Computed values

HSE06-D3(BJ)//r2SCAN+rVV10 run on hydroxylated α-Al₂O₃(0001), with 15.3 bridging OH per nm², reaction O-H* + O-B(OH)2* → (O)2B(OH)* + H2O (condensation; following O-H* + BCl3 → O-BCl2* + HCl and then O-BCl2* + H2O → O-BCl(OH)* + HCl and then O-BCl(OH)* + H2O → O-B(OH)2* + HCl; the grafted B is bonded to one O of the surface), simulation box cross-sectional area: 1.37 nm2 finished: slab LUMO energy relative to vacuum after the reaction step (any gaseous product removed) = -0.82 eV
HSE06-D3(BJ)//r2SCAN+rVV10 run on amorphous SiO2 with 4.1 OH per nm², reaction O-H* + O-B(OiPr)2* → (O)2B(OiPr)* + iPrOH (later ligand exchange; following O-H* + B(OiPr)3 → O-B(OiPr)2* + iPrOH; the grafted B is bonded to one O of the surface), 1.45 nm² cell (remark: one patch of a glass that a learned potential made) finished: slab LUMO energy relative to vacuum after the reaction step (any gaseous product removed) = -1.36 eV